We ran r²SCAN on BaZrAs2 [P6_3/mmc] and found that its lattice constant a is 4.088 Å, its lattice constant c is 14.82 Å, its density is 5.860 g/cm³, its mean distance to the nearest neighbour is 2.901 Å and its mean distance from Ba to its 6 nearest neighbours is 3.242 Å. We ran HISS on In2BrCl [Pmmm] (3 + 3 superlattice) (remark: doubtful) and found that its hole mass (harmonic mean over directions) is 0.305 m_e. When Ru2Al3 [I4/mmm] is calculated with PBEsol, the density of states within about 0.4 eV of the Fermi level is 0.344 states/eV per atom. When a 2D slab of MnSeTe is calculated with mTASK (remark: doubtful), the work function is 4.58 eV.